We ran harmonic transition-state theory on RPBE//rev-vdW-DF2 on the surface reaction RuCl2(CO)3* + H* ⟶ RuCl(CO)3* + HCl* on the Ru(0001) slab (remark: only an estimate, as no saddle converged) and found that its base-10 logarithm of the per-site forward rate constant in s⁻¹ at 200 °C and unit coverages is -3.2, its base-10 logarithm of the per-site forward rate constant in s⁻¹ at 300 °C and unit coverages is -0.3, its base-10 logarithm of the per-site forward rate constant in s⁻¹ at 400 °C and unit coverages is 1.7 and its log10 of the backward rate constant in site⁻¹ s⁻¹ at 300 °C and unit coverages is 9.6. We ran harmonic transition-state theory on r²SCAN+rVV10//rev-vdW-DF2 on the reaction MoO(acac)2* → Mo(acac)2* + O* on Mo(321) (acac: acetylacetonate) (remark: the same calculation in rev-vdW-DF2 missed its lab check on barriers) and found that its 200 °C forward rate constant, log10(k/s⁻¹) is 7.9, its 300 °C forward rate constant, log10(k/s⁻¹) is 8.8, its 400 °C forward rate constant, log10(k/s⁻¹) is 9.5 and its log10 of the backward rate constant in site⁻¹ s⁻¹ at 300 °C and unit coverages is 8.1.